First-principles data

With HSE, we obtain for YMgZn11 (P1) (closely spaced dopants) an electronic density of states near the Fermi level (within about 0.4 eV) of 0.202 states/eV per atom.
Calculations on NiCu3Al2 (P3m1) with LDA yield an electronic density of states near the Fermi level (within about 0.4 eV) of 0.521 states/eV per atom.
Calculations on S on the Te site (STe) (site 1 of 2) in mitrofanovite Pt3Te4 (site fraction 1/16) with r²SCAN yield an electronic density of states near the Fermi level (within about 0.4 eV) of 0.318 states/eV per atom.
With GGA-PBEsol, we obtain for W substituting for V in V3S4 (P63/m) (1 in 12) an electronic density of states near the Fermi level (within about 0.4 eV) of 0.516 states/eV per atom.